Computed values

Zr4PSe5(1 0 0) slab [C2/m]
functional: RPBE
adsorption energy of intact N2 (RPBE): -0.19 eV

C11b molybdenum disilicide(1 1 0) slab
functional: RPBE
adsorption energy of intact N2 (RPBE): -0.57 eV

YHf3N4(0001) slab [P63/mmc]
functional: RPBE
adsorption energy of intact N2 (RPBE): -0.97 eV

CaAl2P2(10-10) slab [P63/mmc]
functional: RPBE
adsorption energy of intact N2 (RPBE): -0.09 eV